Calculated properties

crystal, case, theory, remark, result
"slab model of the orthorhombic Pca21 HfO2 (101) surface (free-standing, 12 cation layers)", "polar axis c, 1×2 cell, with 1 × (O²⁻ added on the positive face and O²⁻ taken off on the negative face) per 73 Å² cell", r2SCAN+rVV10, not checked against measurements, "surface energy (mean of both faces) 2.17 J/m2; relative energy with the bulk monoclinic (P21/c) phase set to zero 456.0 meV per cation; energy of the uncleaved crystal above the bulk monoclinic phase (space group P21/c) 44.8 meV per cation; energy change relative to the bare film per pair of surface charges added (negative = favorable) -3.147 eV; E_vac at the face with positive polarisation charge referenced to E_vac at the face with negative polarisation charge 0.82 eV; ionization energy shift with respect to the bare film (referenced to the bulk band edge, average of both faces) 0.10 eV"
a free-standing (101) film of 12 cation layers cut from polar orthorhombic (Pca21) Hf0.5Zr0.5O2, "polar axis c, Hf and Zr in alternate planes, with 1 × (OH⁻ added on the positive face and H⁺ added on the negative face) per 37 Å² cell", LDA on r2SCAN+rVV10 geometries, not checked against measurements, "surface energy (mean of both faces, relative to the crystal and free H2O at 0 K) 1.36 J/m2; energy measured from the monoclinic (P21/c) bulk and a reservoir of free H2O at 0 K 303.4 meV per cation; energy of the uncleaved crystal above the bulk monoclinic phase (space group P21/c) 43.3 meV per cation; ΔE_rxn per pair of charges added to the faces (clean-slab reference, H2O consumed, exothermic if negative) -3.769 eV"
a free-standing (101) film of 5 cation layers cut from tetragonal (P42/nmc) ZrO2, "indexed on a 3.6 × 3.6 × 5.2 Å cell, with 2 × (O replaced by NH) on each face per 45 Å² cell", PBEsol on r2SCAN+rVV10 geometries, not checked against measurements, "surface energy (mean of both faces, relative to the crystal and free NH3 and H2O at 0 K) 1.87 J/m2; E_form referenced to monoclinic P21/c bulk and free molecular NH3 and H2O at 0 K 610.1 meV per cation; energy of the uncleaved crystal above the bulk monoclinic phase (space group P21/c) 78.7 meV per cation; energy per O-to-NH exchange on the clean film by reaction with NH3 and loss of H2O (products minus reactants) 0.967 eV"